{"formula": "zinc tungstate (110) [P2/c] deposited on cesium hexachlorostannate (110) [Fm-3m]", "xc": "r²SCAN+rVV10 with HSE06 band edges", "valence offset (film less substrate) [eV]": -0.0693, "conduction offset (film less substrate) [eV]": 0.359}
{"formula": "junction between Zn0.25Mg0.75S and ZnS0.625Se0.375 on a (110) Zn0.6875Cd0.3125S substrate", "xc": "HSE06 + SOC", "electron barrier from the first layer into the second [eV]": -0.365, "hole barrier from the first layer into the second [eV]": -1.00, "calculated first layer's gap [eV]": 4.14, "calculated second layer's gap [eV]": 2.77}
{"formula": "copper (100) [Fm-3m]/K2PtS2 (011) [Immm] stack, coincidence cell 2", "xc": "r²SCAN+rVV10", "remark": "this method failed a lab check: work of separation", "work of separation [J/m²]": 0.700}
{"formula": "bismuth diselenide (100) [C2/m] deposited on gallium antimonide (110) [F-43m]", "xc": "r²SCAN+rVV10 with HSE06 band edges", "valence offset (film less substrate) [eV]": -0.546, "conduction offset (film less substrate) [eV]": -0.217}
{"formula": "junction between KTa0.75Nb0.25O3 and potassium tantalate on a (001) GdScO3 substrate", "xc": "a dielectric-dependent hybrid + SOC", "hole barrier from the first layer into the second [eV]": 0.0492, "calculated first layer's gap [eV]": 3.49, "calculated second layer's gap [eV]": 3.80}
{"formula": "chalcopyrite MgSnAs2", "sg": "I-42d", "xc": "r2SCAN", "volume [Å³/atom]": 28}
{"formula": "P-3m1 CaMg2As2(0001) on R-3m Bi2Te2Se(0001)", "xc": "r²SCAN+rVV10 with HSE06 band edges", "valence offset (film less substrate) [eV]": 1.14, "conduction offset (film less substrate) [eV]": 2.69}
{"formula": "cadmium sulfide (110) [F-43m] deposited on OsAs2 (010) [Pnnm]", "xc": "r²SCAN+rVV10 with HSE06 band edges", "valence offset (film less substrate) [eV]": -0.728, "conduction offset (film less substrate) [eV]": 0.128}